Computed values

Ca2HfZrGe2O10 in P-1 / r2SCAN0 (remark: doubtful: the cells may differ in a second way, such as a distortion that only some of them made, so their differences needn't come from the stated change) / calculated band gap: 6.85 eV
Li4Sr3SnPbN6 in Cm / optB88-vdW / volume: 15.4 Å³ per atom
GeSi2 in I41/amd, +1% uniaxial strain along [100] / r²SCAN / volume: 21.0 Å³ per atom
AgZn3 in I4/mmm / PET-OMAD-S (machine-learned potential) / volume: 14.5 Å³ per atom
Li$_{2}$Ta$_{2}$SeS$_{3}$ in P3m1, no. 156, uniaxial strain ∥ [1$\bar{1}$00]: +1.5% / optB88-vdW / calculated band gap: 0.71 eV
RbPtO$_{6}$I in P312, no. 149 / MACE-MPA-0 (machine-learned potential) / lowest optical phonon at the zone centre (negative if imaginary): 59.80 cm⁻¹
K$_{2}$NaLiSe$_{2}$ in P$\bar{4}$m2, no. 115 / GW (G0W0@r2SCAN) / calculated smallest direct gap: 4.270 eV
Pb$_{2}$NiN$_{2}$ in Fmmm, no. 69 / DFT-LDA (remark: doubtful: it includes the strain energy of another functional's geometry) / formation energy: 0.48 eV per atom
Sc$_{2}$Cu$_{3}$Zn in P$\bar{3}$m1, no. 164, in the Sc$_{2}$Ir$_{3}$Zn lattice / rev-vdW-DF2 / density of states within about 0.2 eV of the Fermi level: 0.635 states/eV per atom
Rb2PtP2 in Cmcm / GGA-PBEsol / formation energy: -0.52 eV per atom
In$_{4}$AsPBi$_{2}$ in I$\bar{4}$, no. 82, +1.5% biaxial strain in (001), no Poisson relaxation / GGA-PBEsol / lowest optical phonon at the zone centre (negative if imaginary): 33.30 cm⁻¹
TiPdRhGa in I$\bar{4}$m2, no. 119 / GGA-PBEsol / formation energy: -0.80 eV per atom
BaRu$_{2}$Sb$_{2}$ in I4/mmm, no. 139 / r²SCAN / volume: 24.6 Å³ per atom
MgZn$_{2}$S$_{3}$ in P3m1, no. 156 / GGA-PBEsol (remark: without LO-TO splitting) / highest zone-center phonon: 379 cm⁻¹
Sc$_{3}$C$_{2}$ in P$\bar{3}$m1, no. 164, P = 10 GPa / MS1 / density of states within about 0.2 eV of the Fermi level: 0.252 states/eV per atom
Ga$_{3}$AlAs$_{2}$Sb$_{2}$ in Pmm2, no. 25 / r²SCAN (remark: without LO-TO splitting) / highest zone-center phonon: 355 cm⁻¹
Be3Cd3SeTe5 in P3m1 / r²SCAN / hole mass (harmonic mean over directions): 0.362 m_e
K$_{2}$LiNbO$_{4}$ in I$\bar{4}$, no. 82 / MVS (remark: doubtful) / hole mass (harmonic mean over directions): 5.500 m_e
ordered Mg$_{0.75}$Zn$_{0.25}$O in P$\bar{6}$m2, no. 187, uniaxial strain ∥ [11$\bar{2}$0]: +3% / r2SCANh / calculated band gap: 3.84 eV
CsNaMg$_{2}$SbAs in Imm2, no. 44 / PET-MAD-S 1.6 (machine-learned potential) / formation energy: -0.73 eV per atom
Rh$_{6}$CuNiAl$_{4}$ in I4/mmm, no. 139, biaxial ε$_{∥}$ = -0.75%, (100) plane / r²SCAN / lowest optical phonon at the zone centre (negative if imaginary): 90.20 cm⁻¹
KIn$_{4}$ in I4/mmm, no. 139 / HSEsol / density of states within about 0.2 eV of the Fermi level: 0.244 states/eV per atom
Ru$_{2}$GeZn in P4/mmm, no. 123 / r2SCAN+rVV10 / volume: 13.3 Å³ per atom
KBrCl$_{2}$ in P6$_{3}$/mmc, no. 194 / DFT-LDA / static dielectric constant: 5.6
W$_{2}$Co$_{3}$Al in Cmmm, no. 65, biaxial ε$_{∥}$ = -3.6%, (001) plane / PET-OMat-S (machine-learned potential) / lowest optical phonon at the zone centre (negative if imaginary): 65.57 cm⁻¹
GdCuOSe in P4/nmm, no. 129, uniaxial strain ∥ [100]: +2.25% / r²SCAN / volume: 16.9 Å³ per atom
Co3AgC in Pm-3m / GGA-PBEsol / volume: 10.6 Å³ per atom
Ca$_{2}$Mg$_{3}$Al in R$\bar{3}$m, no. 166 / r2SCAN+D4 / volume: 26.0 Å³ per atom
AgSnSb$_{2}$ in Cmmm, no. 65 / mBEEF / formation energy: 0.07 eV per atom
Ti$_{4}$AuCu in P4/mmm, no. 123 / HSE / calculated band gap: 0.00 eV
MnIrCoGe in F$\bar{4}$3m, no. 216 / GGA-PBEsol / magnetic moment: 1.25 μB per atom
ScBiSbInO6 in R3, at 4 GPa / GGA-PBEsol / volume: 13.4 Å³ per atom